With DFT-LDA, we obtain for Tl3AsO4 [#173] (remark: doubtful: it includes the strain energy of another functional's geometry) a formation energy of -1.09 eV/atom.
With GGA-PBEsol, we obtain for an iridium atom occupying a manganese lattice site (IrMn) in MnAl [#221] (1/16 substitution) a density of states within about 0.4 eV of the Fermi level of 0.919 states/eV per atom, a spin polarisation near the Fermi level of -75.33 %, a net spin moment of the cell of 27.27 μB and a largest spin moment on one atom of 1.939 μB.
With HSE, we obtain for the (11-20) surface plane of LaPtSbO6 [#149] (7.9 Å thick layer) an ionization potential of 6.94 eV.
Calculations on a neutral sulfur-on-hafnium antisite (SHf) in YAgHfS4 [#74] (28-atom simulation cell) with r²SCAN yield a mean outward shift of the defect site's first shell of neighbours of -0.082 Å and a largest shift of a host atom of 0.085 Å.
Calculations on CrAuSe4 [#10] with HSE yield a calculated widest gap near the Fermi level of 0.575 eV, a calculated gap between filled and empty levels of 0.575 eV and a largest spin moment on one atom of 3.097 μB.
Calculations on Ta5MoIr6 [#38] (widely separated impurity pair) with HSE (remark: doubtful: it includes the strain energy of another functional's geometry) yield an interaction energy of the pair (negative for attraction) of 0.162 eV.
With v2-sregTM, we obtain for a neutral aluminum-on-zirconium antisite (AlZr) in Zr3Ir2RhAl3 [#157] (27-atom simulation cell) a density of states within about 0.4 eV of the Fermi level of 0.567 states/eV per atom.
With HSE, we obtain for Sc4CuTe [P21/m] a density of states within about 0.4 eV of the Fermi level of 0.674 states/eV per atom.
Calculations on InSnBr3 [#148] with MACE-MPA-0 (machine-learned potential) yield a volume of 41.4 Å³/atom.
With r²SCAN, we obtain for a nickel atom occupying a titanium lattice site (NiTi) in LiNbO3-type ZnTiO3 (1/8 substitution) a substitution energy of 8.11 eV.
Calculations on a neutral tellurium-site vacancy (VTe) (site 2 of 3) in HfPt3Se5Te3 [#156] (36-atom supercell, referenced to the pure elements) with rVV10 yield a formation energy of 2.74 eV.
With r²SCAN, we obtain for the (001) surface plane of ZrAgAl [#63] (10.8 Å thick layer) a mean distance to the nearest neighbour of 2.720 Å, a distance between the film's outermost nuclei of 8.986 Å and a shortest distance between two atoms of 2.573 Å.